1. face-centred cubic iridium (100) surface carrying one sulfur adatom per surface cell, 118 Å² surface supercell: r²SCAN (remark: not checked against measurements) k∥-conserving fraction of electron reflection 0.79, proportion of electrons scattered into another band on reflection 0.24
2. Si-terminated fluorite CoSi2(111) roughened by 0.25 monolayer of its own atoms on random lattice sites, mean of 2 samples, cut with its top layer 0.77 Å above the next (Co) layer, 147 Å² surface cell: r²SCAN (remark: not checked against measurements) k∥-conserving fraction of electron reflection 0.32, proportion of electrons scattered into another band on reflection 0.54
3. C-covered NiAl(110) (CsCl structure type), 7.5 C atoms nm⁻², random deposition followed by annealing, mean value from 2 model surfaces, 93 Å² per periodic surface cell: r²SCAN (remark: not checked against measurements) k∥-conserving fraction of electron reflection 0.21, proportion of electrons scattered into another band on reflection 0.14
4. PtSi(010) surface, MnP prototype, beneath a thin Al2O3 film quenched from the melt, surface cell of 134 Å², layer of 49 atoms/nm², ensemble average over 2 samples: r²SCAN (remark: not checked against measurements; a learned potential made the layer) k∥-conserving fraction of electron reflection 0.37, proportion of electrons scattered into another band on reflection 0.52
5. Mo/Si-terminated A15 Mo3Si(100) with 15.7 O atoms per nm², deposited at random and annealed, mean value from 2 model surfaces, 95 Å² per periodic surface cell: r²SCAN (remark: not checked against measurements) k∥-conserving fraction of electron reflection 0.43, proportion of electrons scattered into another band on reflection 0.61
6. bcc Mo(211) with 8.2 C atoms per nm², deposited at random and annealed, mean of 2 samples, 146 Å² surface cell: r²SCAN (remark: not checked against measurements) k∥-conserving fraction of electron reflection 0.30, proportion of electrons scattered into another band on reflection 0.43
7. Al-terminated θ-CuAl2(110) with one adsorbed Cu atom per cell, cut with its top layer 1.35 Å above the next (Al) layer, termination variant 1, 163 Å² surface cell: r²SCAN (remark: not checked against measurements) k∥-conserving fraction of electron reflection 0.91, proportion of electrons scattered into another band on reflection 0.18
8. hcp Ru(11-20) with one adsorbed Ru atom per cell, 80 Å² surface supercell: r²SCAN (remark: not checked against measurements) k∥-conserving fraction of electron reflection 0.61, proportion of electrons scattered into another band on reflection 0.54
9. SiC/Cu(110) interface with fcc Cu and a thin melt-quenched SiC layer, surface cell of 108 Å², layer of 44 atoms/nm², ensemble average over 2 samples: r²SCAN (remark: not checked against measurements; a learned potential made the layer) k∥-conserving fraction of electron reflection 0.15, proportion of electrons scattered into another band on reflection 0.00
10. F-covered RuAl(110) (CsCl structure type), 8.0 F atoms nm⁻², random deposition followed by annealing, mean value from 2 model surfaces, 101 Å² per periodic surface cell: r²SCAN (remark: not checked against measurements) k∥-conserving fraction of electron reflection 0.46, proportion of electrons scattered into another band on reflection 0.42
11. bcc-W(110) + 1 F adatom/cell, 114 Å² surface supercell: r²SCAN (remark: not checked against measurements) k∥-conserving fraction of electron reflection 0.78, proportion of electrons scattered into another band on reflection 0.15
12. fcc-Rh(110) with post-deposition-annealed O, 16.3 atoms/nm² placed at random, mean value from 2 model surfaces, 123 Å² per periodic surface cell: r²SCAN (remark: not checked against measurements; a lower electronic state was found but not used) k∥-conserving fraction of electron reflection 0.24, proportion of electrons scattered into another band on reflection 0.53
13. Si-terminated fluorite NiSi2(111) under a graphene monolayer, (Ni) subsurface layer 0.78 Å below the top layer as cut, in-plane cell area 151 Å²: r²SCAN (remark: not checked against measurements) k∥-conserving fraction of electron reflection 1, proportion of electrons scattered into another band on reflection 0.23
14. fcc Cu(100) roughened by a compact island of about half a monolayer of its own atoms, 102 Å² surface supercell: r²SCAN (remark: not checked against measurements) k∥-conserving fraction of electron reflection 0.30, proportion of electrons scattered into another band on reflection 0.00
15. C54 TiSi2(001) with 8.3 F atoms per nm², deposited at random and annealed, mean of 2 samples, 157 Å² surface cell, with a the shortest axis and c the longest: r²SCAN (remark: not checked against measurements; the bare face reconstructs in this cell) k∥-conserving fraction of electron reflection 0.54, proportion of electrons scattered into another band on reflection 0.43
16. fluorite AuAl2(110) with 7.8 O atoms per nm², deposited at random and annealed, mean value from 2 model surfaces, 153 Å² per periodic surface cell: r²SCAN (remark: not checked against measurements; the bare face reconstructs in this cell) k∥-conserving fraction of electron reflection 0.28, proportion of electrons scattered into another band on reflection 0.50